TiN(111) surface with a full O monolayer at bulk-continuation N sites, one in three O present as O-H, reaction O-H* + Ru(tmm)(CO)3 → O-Ru(CO)3(tmm·H)* (Ru(tmm)(CO)3 = tricarbonyl(trimethylenemethane)ruthenium) at a full inhibitor layer of trimethoxy(propyl)silane (bound by Si(nPr)(OMe)3 + H* → SiC5H13O2* + CH4O; 1.8 per nm²), less one molecule per cell,, 10 Pa gas pressure, 1.62 nm² cell / transition-state theory on rev-vdW-DF2//r2SCAN+rVV10 (remark: not checked against measurements; from a constrained structure, not a true saddle; with estimated vibrations) / Arrhenius E$_{a}$ of the reaction from the adsorbed state at 250 °C 0.42 eV / log10[k(250 °C)/s⁻¹] for the adsorbed precursor state reacting 9.3 / common logarithm of the rate coefficient for the reverse process (per second) at 250 °C 11.3 / log₁₀ of the forward reaction rate per surface site (s⁻¹) at 250 °C, back reaction ignored 1.4
rutile TiO$_{2}$ (P4$_{2}$/mnm, No. 136), oxygen-site vacancy neighboring an interstitial hydrogen atom, charge +1, C2v symmetry, local vibrational mode: the highest of 2 / PBEsol at r2SCAN's lattice (remark: the perfect host has unstable modes in r2SCAN; the H fills the vacancy) / harmonic frequency calculated in the 78-atom host supercell with one k-point 1113 cm⁻¹